{"formula": "Al(N(CH₃)₂)3F* → Al(N(CH₃)₂)3* + F* on the Al/Rh-terminated RhAl(110) surface", "xc": "rev-vdW-DF2", "dTS(Al-F), breaking bond [Å]": 1.95, "ν‡ (magnitude of the imaginary frequency, fixed slab) [1/cm]": 84, "net charge on the adsorbate at the saddle point (Bader partitioning) [e]": -1.01, "ΔE_ZPE‡ for the forward reaction [eV]": -0.10}
{"formula": "Langmuir–Hinshelwood step AlF(a) + H(a) → Al(a) + HF(a) on the Al-terminated (110) face of Al₃Ta", "xc": "rev-vdW-DF2", "remark": "a lower path, on which other bonds change too, may exist", "dTS(Al-F), breaking bond [Å]": 1.98, "length of the forming F-H bond in the transition state [Å]": 1.20, "ν‡ (magnitude of the imaginary frequency, fixed slab) [1/cm]": 986, "net charge on the adsorbate at the saddle point (Bader partitioning) [e]": -0.23, "ΔE_ZPE‡ for the forward reaction [eV]": -0.08}
{"formula": "Al(CH₃CH(CH₂)CH₃)F* → Al(CH₃CH(CH₂)CH₃)* + F* on Al-terminated RuAl(100)", "xc": "rev-vdW-DF2", "dTS(Al-F), breaking bond [Å]": 3.76, "ν‡ (magnitude of the imaginary frequency, fixed slab) [1/cm]": 38, "net charge on the adsorbate at the saddle point (Bader partitioning) [e]": -1.34, "ΔE_ZPE‡ for the forward reaction [eV]": -0.04}
{"formula": "dissociation of adsorbed AlF₂I into adsorbed AlFI and F on the Al/Ir-terminated IrAl(110) surface", "xc": "rev-vdW-DF2", "dTS(Al-F), breaking bond [Å]": 2.94, "ν‡ (magnitude of the imaginary frequency, fixed slab) [1/cm]": 102, "net charge on the adsorbate at the saddle point (Bader partitioning) [e]": -0.43, "ΔE_ZPE‡ for the forward reaction [eV]": -0.02}
{"formula": "bond scission of adsorbed Al(CH₃)F that gives Al(CH₃)* and F* on tungsten (110)", "xc": "rev-vdW-DF2", "dTS(Al-F), breaking bond [Å]": 3.17, "ν‡ (magnitude of the imaginary frequency, fixed slab) [1/cm]": 27, "net charge on the adsorbate at the saddle point (Bader partitioning) [e]": 0.07, "ΔE_ZPE‡ for the forward reaction [eV]": -0.02}
{"formula": "*AlH₂F → *AlH₂ + *F on Al₃Ti(110) (Al-terminated)", "xc": "rev-vdW-DF2", "dTS(Al-F), breaking bond [Å]": 3.05, "ν‡ (magnitude of the imaginary frequency, fixed slab) [1/cm]": 121, "net charge on the adsorbate at the saddle point (Bader partitioning) [e]": -1.49, "ΔE_ZPE‡ for the forward reaction [eV]": -0.03}
{"formula": "AlF* + H* → Al* + HF* on the Rh(211) surface", "xc": "rev-vdW-DF2", "dTS(Al-F), breaking bond [Å]": 3.36, "length of the forming F-H bond in the transition state [Å]": 0.96, "ν‡ (magnitude of the imaginary frequency, fixed slab) [1/cm]": 20, "net charge on the adsorbate at the saddle point (Bader partitioning) [e]": 1.29, "ΔE_ZPE‡ for the forward reaction [eV]": 0.04}
{"formula": "reaction AlF* → Al* + F* on the Al/Co-terminated CoAl(110) surface", "xc": "rev-vdW-DF2", "dTS(Al-F), breaking bond [Å]": 2.74, "ν‡ (magnitude of the imaginary frequency, fixed slab) [1/cm]": 120, "net charge on the adsorbate at the saddle point (Bader partitioning) [e]": 0.04, "ΔE_ZPE‡ for the forward reaction [eV]": -0.02}
{"formula": "surface reaction AlClF* → AlCl* + F* on the Al-terminated γ-TiAl(110) surface", "xc": "rev-vdW-DF2", "dTS(Al-F), breaking bond [Å]": 3.37, "ν‡ (magnitude of the imaginary frequency, fixed slab) [1/cm]": 100, "net charge on the adsorbate at the saddle point (Bader partitioning) [e]": -1.26, "ΔE_ZPE‡ for the forward reaction [eV]": -0.02}
{"formula": "dissociation of adsorbed AlCl₂F into adsorbed AlCl₂ and F on the Al/Ni-terminated NiAl(110) surface", "xc": "rev-vdW-DF2", "dTS(Al-F), breaking bond [Å]": 3.00, "ν‡ (magnitude of the imaginary frequency, fixed slab) [1/cm]": 57, "net charge on the adsorbate at the saddle point (Bader partitioning) [e]": -0.56, "ΔE_ZPE‡ for the forward reaction [eV]": -0.02}
{"formula": "bond scission of adsorbed AlF₂ that gives AlF* and F* on molybdenum (111)", "xc": "rev-vdW-DF2", "dTS(Al-F), breaking bond [Å]": 2.55, "ν‡ (magnitude of the imaginary frequency, fixed slab) [1/cm]": 102, "net charge on the adsorbate at the saddle point (Bader partitioning) [e]": -0.35, "ΔE_ZPE‡ for the forward reaction [eV]": -0.02}